DFT results

compound; symmetry; system; functional; result
Zn3Te2S; Cmc2_1; -; r2SCAN meta-GGA; "strength of the strongest infrared line 253 km/mol per formula unit; strength per volume of all the infrared lines 8.35 km/mol per Å³; share of the strongest infrared line in the strength of all 20 %; highest vibration at Γ, without the longitudinal shift 295 cm⁻¹"
Al3Ga; P6_3/mmc; spin-orbit: if heavy; r2SCAN with the coupling to phonons; Sommerfeld coefficient γ in r2SCAN, with any correction for spin-orbit coupling 5.13 mJ/(mol K²)
ordered Mg0.2Hg0.8S; I-4m2; -; r2SCAN meta-GGA; electronic permittivity 8.32
NaPt3O6; Cmmm; -; r2SCAN meta-GGA; "density 10.12 g/cm³; energy above competing phases -21 meV/atom; cohesive energy 4.38 eV/atom; states at Fermi level 0.16 per eV per atom"